Within r²SCAN+U shifted to the HSE06 gap, CrV3Sb2(PO4)6 (space group P1) is found to have a RI at 589 nm (vibration direction 45° from b) of 1.79, a n (λ = 589 nm, E at 14° to a) of 1.81 and a principal refractive index at 589 nm (axis nearly normal to the ab plane) of 1.89.